Computed values

formula & symmetry & functional & result & experiment \\
\hline
Mn2(BO3)F & Pnma & hybrid DFT (HSE06) & clamped-ion dielectric permittivity ε(∞) 3.03; refractive index n 1.74; optical birefringence 0.057; below-bandgap Fresnel reflectance 0.073; electronic part of the polarisability (αel) 7.43 Å³ per formula unit & - \\
CuMnInTe3 & Cm & r²SCAN+rVV10 and PBEsol+U & clamped-ion dielectric permittivity ε(∞) 10.9; ionic dielectric constant 2.21; refractive index n 3.30; optical birefringence 0.078; below-bandgap Fresnel reflectance 0.286; electronic part of the polarisability (αel) 33.1 Å³ per formula unit & - \\
BaCaAg2As2 & P-3m1 & r²SCAN and r²SCAN+rVV10 & clamped-ion dielectric permittivity ε(∞) 13.7; ionic dielectric constant 21.5; refractive index n 3.71; optical birefringence 0.760; below-bandgap Fresnel reflectance 0.331; electronic part of the polarisability (αel) 28.3 Å³ per formula unit & - \\
SrTaSbO6 & P-31c & DFT (r2SCAN) & clamped-ion dielectric permittivity ε(∞) 3.56; ionic dielectric constant 8.79; refractive index n 1.89; optical birefringence 0.261; below-bandgap Fresnel reflectance 0.094; electronic part of the polarisability (αel) 14.4 Å³ per formula unit & - \\
MnAlCrO4 & Imma & r²SCAN+U and HSE06 & clamped-ion dielectric permittivity ε(∞) 3.85; ionic dielectric constant 5.37; refractive index n 1.96; optical birefringence 0.073; below-bandgap Fresnel reflectance 0.106; electronic part of the polarisability (αel) 8.39 Å³ per formula unit & - \\
SrMgNiH4 & P213 & hybrid DFT (HSE06) & clamped-ion dielectric permittivity ε(∞) 5.97; refractive index n 2.44; optical birefringence 0.000; below-bandgap Fresnel reflectance 0.176; electronic part of the polarisability (αel) 12.1 Å³ per formula unit & - \\
AgMnF6 & P-1 & hybrid DFT (HSE06) & clamped-ion dielectric permittivity ε(∞) 3.14; refractive index n 1.77; optical birefringence 0.209; below-bandgap Fresnel reflectance 0.078; electronic part of the polarisability (αel) 10.1 Å³ per formula unit & - \\
α-SeO2 & - & hybrid DFT (HSE06) & clamped-ion dielectric permittivity ε(∞) 3.73; refractive index n 1.93; optical birefringence 0.213; below-bandgap Fresnel reflectance 0.101; electronic part of the polarisability (αel) 4.94 Å³ per formula unit & refractive index = 1.76 (at 589 nm), size of the birefringence = 0.03 (at 589 nm) \\
Cu2TiF8 & C2/m & hybrid DFT (HSE06) & clamped-ion dielectric permittivity ε(∞) 2.57; refractive index n 1.60; optical birefringence 0.081; below-bandgap Fresnel reflectance 0.053; electronic part of the polarisability (αel) 10.6 Å³ per formula unit & - \\
AlOCl & Pmmn & r²SCAN and r²SCAN+rVV10 & clamped-ion dielectric permittivity ε(∞) 2.93; ionic dielectric constant 3.47; refractive index n 1.71; optical birefringence 0.124; below-bandgap Fresnel reflectance 0.069; electronic part of the polarisability (αel) 4.13 Å³ per formula unit & - \\
Tb2O2Te & I4/mmm & DFT (r2SCAN) & clamped-ion dielectric permittivity ε(∞) 6.34; ionic dielectric constant 15.4; refractive index n 2.52; optical birefringence 0.293; below-bandgap Fresnel reflectance 0.186; electronic part of the polarisability (αel) 14.8 Å³ per formula unit & - \\
YCu2O4 & C2/c & PBEsol+U & clamped-ion dielectric permittivity ε(∞) 8.91; ionic dielectric constant 6.06; refractive index n 2.98; optical birefringence 0.888; below-bandgap Fresnel reflectance 0.248; electronic part of the polarisability (αel) 13.1 Å³ per formula unit & - \\